crystal; space group; functional; result
C2 Ge1 Si1; No. 115; SCAN; calculated energy gap 1.79 eV
Ca1 Pd2 Si2; No. 139; PET-OMat-S (machine-learned potential); atomic volume 17.7 Å^3/atom